compound; system; functional; result
Cu_Si in PtSi(011) (Si termination, depth 5.1 Å); b < a < c setting; rev-vdW-DF2; "Cu height above the topmost atoms of the clean surface -5.10 Å; off-site displacement of Cu 0.06 Å; nearest Cu–Pt separation 2.55 Å; nearest Cu–Si separation 2.74 Å; net charge on copper (Bader partitioning) 0.21 e; Δr_max (host atoms) 0.20 Å"
Cu_Mo defect 5.0 Å beneath the Si-terminated surface of tetragonal MoSi₂(112); -; rev-vdW-DF2; "Cu height above the topmost atoms of the clean surface -5.07 Å; off-site displacement of Cu 0.03 Å; nearest Cu–Si separation 2.57 Å; net charge on copper (Bader partitioning) -0.05 e; Δr_max (host atoms) 0.10 Å"
single Cu-for-Al substitution in the terminating Al plane of RuAl(100); -; rev-vdW-DF2; "Cu height above the topmost atoms of the clean surface 0.20 Å; off-site displacement of Cu 0.20 Å; nearest Cu–Ru separation 2.57 Å; nearest Cu–Al separation 2.94 Å; net charge on copper (Bader partitioning) -0.06 e; Δr_max (host atoms) 0.06 Å"
Cu in place of one Ir atom 3.5 Å below the Si-terminated IrSi(011) surface; axes b < a < c; rev-vdW-DF2; "Cu height above the topmost atoms of the clean surface -3.40 Å; off-site displacement of Cu 0.16 Å; nearest Cu–Si separation 2.45 Å; nearest Cu–Ir separation 2.72 Å; net charge on copper (Bader partitioning) 0.07 e; Δr_max (host atoms) 0.25 Å"